Simulation summary

Formula & Symmetry & System & Functional & Remark & Initial-state As 3d binding-energy shift from the perfect crystal (one atom 1.4 Å from the defect's centre) [eV] & Initial-state As 3d binding-energy shift from the perfect crystal (one atom 3.5 Å from the defect's centre, the lower in value of 2 sorts there) [eV] & Initial-state As 3d binding-energy shift from the perfect crystal (mean over 2 atoms 3.5 Å from the defect's centre, the higher in value of 2 sorts there) [eV] & Initial-state As 3d binding-energy shift from the perfect crystal (one atom 3.8 Å from the defect's centre) [eV] & Initial-state As 3d binding-energy shift from the perfect crystal (mean over 2 atoms 4.0 Å from the defect's centre) [eV] & Initial-state As 3d binding-energy shift from the perfect crystal (mean over 2 atoms 4.1 Å from the defect's centre) [eV] \\
\hline
zincblende GaAs & F-43m & (As_Ga–O_As) defect complex, q = -1 & r2SCAN & such values missed their lab check; one k-point can split like atoms by about 0.3 eV & 0.32 & -0.78 & 0.10 & -0.14 & -0.24 & -0.36 \\